compound, case, theory, remark, result
"hydroxylated α-cristobalite SiO2(101) (single silanols, 4.9 OH/nm²)", "reaction O-SiH(NMe2)2* + NH3 → O-Si(NH2)(NMe2)2* + H2 (co-reactant's ligand exchange; following O-H* + SiH(NMe2)3 → O-SiH(NMe2)2* + HNMe2; the grafted Si is bonded to one O of the surface), 1.63 nm² cell", transition-state theory on r2SCAN+rVV10, this method missed its lab check on barriers; a higher saddle may lie on the way, "log10 surface reaction rate constant (s⁻¹, from the adsorbed state, 300 °C) -1.7; log10 surface reaction rate constant (s⁻¹, from the adsorbed state, 400 °C) 0.2"
GaF3(01-12) at its fivefold site, "ligand transfer F* + AlCl(CH3)2 → Cl* + AlF(CH3)2, which hands Cl to a top Ga atom (originally bonded to 5 F; already with 2 Cl in place of as many F), 2.01 nm² cell", RPBE//r2SCAN+rVV10, not checked against measurements, E_ads before reaction (negative = bound) -0.97 eV
the reaction SiHCl3* → SiHCl2* + Cl* on Si-terminated tetragonal MoSi2(112) precovered with 12.1 O per nm², 1.24 nm² cell, RPBE//rev-vdW-DF2, "the layer has a lower arrangement that the search missed; the surface itself rearranges; may include a further rebuilding of the surface; the barrier may be too low, as DFT didn't follow the whole path; it binds differently on the clean surface", "ETS(covered) − ETS(clean), both relative to the gas phase 0.74 eV"
Ge-H cleavage reaction between the OH⁻ anion and SiGe in aqueous media (cluster model: Ge(GeH3)(SiH3)2-H), "3 further explicit waters, etchant at 1 mol/L, direct path with no adduct", ωB97M-V/SMD//B3LYP-D4, this method missed its lab check, "G_rel of the reactant complex (RC) at 25 °C, with the infinitely separated reactants set to zero 32.3 kJ/mol; relative Gibbs free energy of the TS for Ge–O formation, Ge–H cleavage and H transfer at 25 °C (separated reactants = 0) 133.9 kJ/mol; Gibbs free energy change from the separated reactants to the product complex at 25 °C 28.1 kJ/mol"
gaseous RhH(PF3)4, name: hydridotetrakis(trifluorophosphine)rhodium, G0W0@ωB97X-D3(BJ)//ωB97X-D3(BJ), not checked against measurements, "ionization energy of occupied level 1, counted from the highest, degenerate levels grouped 9.4 eV; ionization energy of occupied level 2, counted from the highest, degenerate levels grouped 11.5 eV; ionization energy of occupied level 3, counted from the highest, degenerate levels grouped 11.9 eV; ionization energy of occupied level 4, counted from the highest, degenerate levels grouped 13.8 eV; ionization energy of occupied level 5, counted from the highest, degenerate levels grouped 14.5 eV; ionization energy of occupied level 6, counted from the highest, degenerate levels grouped 15.2 eV"
zinc-blende gallium monophosphide, "Te_P-H_i pair, charge 0, C3v symmetry, local vibrational mode: the highest of 2, mainly a stretch of Ga-H", r2SCAN, the cell may be too small, mode frequency (harmonic) 1679 cm-1; harmonic frequency calculated in the 64-atom host supercell with one k-point 1660 cm-1; harmonic vibrational frequency of the deuterated defect (H → D) 1193 cm-1
reaction C2H2* → 2 CH* on Al/Co-terminated CoAl(110) precovered with 4.4 CO per nm², 0.91 nm² cell, harmonic transition-state theory on r2SCAN+rVV10//rev-vdW-DF2, the same calculation in rev-vdW-DF2 missed its lab check on clean surfaces' barriers; the energy of spin polarization is rev-vdW-DF2's; the slab's lower magnetic state isn't used, lg(k_fwd/s⁻¹) at 200 °C -6.0; lg(k_fwd/s⁻¹) at 300 °C -2.6; lg(k_fwd/s⁻¹) at 400 °C -0.3
a single Pb adatom on Au(100), -, transition-state theory on r2SCAN+rVV10, this method missed its lab check on barriers, k_hop per path along the easiest direction (T = 25 °C) 110 s⁻¹; k_hop per path along the easiest direction (T = 100 °C) 12000 s⁻¹; k_hop per path along the easiest direction (T = 250 °C) 2.5e+06 s⁻¹; k_hop per path along the easiest direction (T = 400 °C) 4.8e+07 s⁻¹